Computed values

With PBEsol, we obtain for ordered Si₀.₇₅Sn₀.₂₅ [Fm3̄m, #225] (remark: doubtful: the cell is unstable against strain in DFT) an elastic constant C11 of 61.39 GPa, an elastic constant C12 of 93.31 GPa and an elastic constant C44 of -18.04 GPa.
Calculations on NaCu2InTiSe4 [P-42m] with PET-OMat-S (machine-learned potential) yield an elastic constant C11 of 49.53 GPa, an elastic constant C12 of 21.81 GPa, an elastic constant C13 of 22.33 GPa, an elastic constant C33 of 54.63 GPa and an elastic constant C44 of -6.25 GPa.
Calculations on VCuSn2 [P4/mmm] with PET-OMat-S (machine-learned potential) (remark: not the ground state) yield an elastic constant C11 of 113.6 GPa, an elastic constant C12 of 64.94 GPa, an elastic constant C13 of 71.47 GPa, an elastic constant C33 of 127.2 GPa and an elastic constant C44 of 26.75 GPa.
With SevenNet-0 (machine-learned potential), we obtain for antifluorite rubidium monoxide an elastic constant C11 of 57.67 GPa, an elastic constant C12 of -0.98 GPa and an elastic constant C44 of -4.06 GPa.